Computed values

Pm-3m LaAlO3(110), distorted by relaxation, on Pnma SrRuO3(100)
functional: r2SCAN+rVV10
remark: this method missed its lab check
out-of-plane static permittivity of the film's bulk crystal: 29.5
optical permittivity ε_opt of the film material (bulk crystal, along the film normal): 4.48

P4/mmm TiAl(101) with a Pbca HfO₂(011) overlayer
functional: r2SCAN+rVV10
remark: this method missed its lab check
out-of-plane static permittivity of the film's bulk crystal: 19.6
optical permittivity ε_opt of the film material (bulk crystal, along the film normal): 4.79

Pm-3m RuAl(111) with a R-3m YOF(0001) overlayer
functional: r2SCAN+rVV10
remark: this method missed its lab check
out-of-plane static permittivity of the film's bulk crystal: 11.3
optical permittivity ε_opt of the film material (bulk crystal, along the film normal): 3.11

Fm-3m CoSi₂(110) with a Pnma CaZrO₃(010) overlayer
functional: r2SCAN+rVV10
remark: this method missed its lab check
out-of-plane static permittivity of the film's bulk crystal: 49.4
optical permittivity ε_opt of the film material (bulk crystal, along the film normal): 4.23

P4/mmm TiAl(101) with a P6₃mc AlN(11-20) overlayer
functional: r2SCAN+rVV10
remark: this method missed its lab check
out-of-plane static permittivity of the film's bulk crystal: 7.74
optical permittivity ε_opt of the film material (bulk crystal, along the film normal): 4.19

Pm-3m RuAl(100) with a P6₃mc AlN(10-10) overlayer
functional: r2SCAN+rVV10
remark: this method missed its lab check
out-of-plane static permittivity of the film's bulk crystal: 7.74
optical permittivity ε_opt of the film material (bulk crystal, along the film normal): 4.19

P4/nmm LaOCl(001) on Fm-3m Pd(100)
functional: r2SCAN+rVV10
remark: this method missed its lab check
out-of-plane static permittivity of the film's bulk crystal: 10.5
optical permittivity ε_opt of the film material (bulk crystal, along the film normal): 3.95

P-3m1 Ca(OH)2(0001) on Fm-3m CoSi2(111)
functional: r2SCAN+rVV10
remark: this method missed its lab check
out-of-plane static permittivity of the film's bulk crystal: 4.34
optical permittivity ε_opt of the film material (bulk crystal, along the film normal): 2.49

Fm-3m Ir(110) with a Pnma YAlO₃(001) overlayer
functional: r2SCAN+rVV10
remark: this method missed its lab check
out-of-plane static permittivity of the film's bulk crystal: 17.1
optical permittivity ε_opt of the film material (bulk crystal, along the film normal): 3.94

Fm-3m Ni(100) with a P4₂/nmc ZrO₂(001) overlayer
functional: r2SCAN+rVV10
remark: this method missed its lab check
out-of-plane static permittivity of the film's bulk crystal: 18.1
optical permittivity ε_opt of the film material (bulk crystal, along the film normal): 4.73

R-3c AlF3(10-14) on Fm-3m Rh(111)
functional: r2SCAN+rVV10
remark: this method missed its lab check
out-of-plane static permittivity of the film's bulk crystal: 4.94
optical permittivity ε_opt of the film material (bulk crystal, along the film normal): 1.98

P4/mmm TiAl(110) with a Pnma CaZrO₃(010) overlayer
functional: r2SCAN+rVV10
remark: this method missed its lab check
out-of-plane static permittivity of the film's bulk crystal: 49.4
optical permittivity ε_opt of the film material (bulk crystal, along the film normal): 4.23

Fm-3m Rh(100) with a Fd-3m MgAl₂O₄(100) overlayer
functional: r2SCAN+rVV10
remark: this method missed its lab check
out-of-plane static permittivity of the film's bulk crystal: 7.88
optical permittivity ε_opt of the film material (bulk crystal, along the film normal): 2.94

C2/c Nb2O5(100) on monolayer MoS2
functional: r2SCAN+rVV10
remark: this method missed its lab check
out-of-plane static permittivity of the film's bulk crystal: 39.3
optical permittivity ε_opt of the film material (bulk crystal, along the film normal): 5.78

Im-3m Fe(110) with a Pnma LaScO₃(100) overlayer
functional: r2SCAN+rVV10
remark: this method missed its lab check
out-of-plane static permittivity of the film's bulk crystal: 28.2
optical permittivity ε_opt of the film material (bulk crystal, along the film normal): 4.65

Cmc21 Si2N2O(110) on Im-3m W(100)
functional: r2SCAN+rVV10
remark: this method missed its lab check
out-of-plane static permittivity of the film's bulk crystal: 5.92
optical permittivity ε_opt of the film material (bulk crystal, along the film normal): 3.20

Pm-3m NiAl(110) with an Aea2 Si₂CN₄(100) overlayer
functional: r2SCAN+rVV10
remark: this method missed its lab check
out-of-plane static permittivity of the film's bulk crystal: 5.17
optical permittivity ε_opt of the film material (bulk crystal, along the film normal): 2.85

I-42m Zr3GeO8(001) on Pnma NiSi(001)
functional: r2SCAN+rVV10
remark: this method missed its lab check
out-of-plane static permittivity of the film's bulk crystal: 15.7
optical permittivity ε_opt of the film material (bulk crystal, along the film normal): 4.56

P41212 SiO2(001) on Fm-3m ZrN(100)
functional: r2SCAN+rVV10
remark: this method missed its lab check
out-of-plane static permittivity of the film's bulk crystal: 3.85
optical permittivity ε_opt of the film material (bulk crystal, along the film normal): 2.24

I4₁/amd Mo₂N(001) with a Pm-3m BaZrO₃(100) overlayer
functional: r2SCAN+rVV10
remark: this method missed its lab check
out-of-plane static permittivity of the film's bulk crystal: 50.1
optical permittivity ε_opt of the film material (bulk crystal, along the film normal): 4.51

I4/mmm WSi₂(001) with a Pm-3m LaAlO₃(110) overlayer, which rearranged
functional: r2SCAN+rVV10
remark: this method missed its lab check
out-of-plane static permittivity of the film's bulk crystal: 29.5
optical permittivity ε_opt of the film material (bulk crystal, along the film normal): 4.48

Fm-3m NiSi₂(110) with a Pm-3m BaZrO₃(110) overlayer
functional: r2SCAN+rVV10
remark: this method missed its lab check
out-of-plane static permittivity of the film's bulk crystal: 50.1
optical permittivity ε_opt of the film material (bulk crystal, along the film normal): 4.51

Fm-3m TiN(100) with a P4₁2₁2 SiO₂(001) overlayer
functional: r2SCAN+rVV10
remark: this method missed its lab check
out-of-plane static permittivity of the film's bulk crystal: 3.85
optical permittivity ε_opt of the film material (bulk crystal, along the film normal): 2.24

P-6m2 WC(10-10) with a C2/m Al₂O₃(100) overlayer
functional: r2SCAN+rVV10
remark: this method missed its lab check
out-of-plane static permittivity of the film's bulk crystal: 8.03
optical permittivity ε_opt of the film material (bulk crystal, along the film normal): 3.01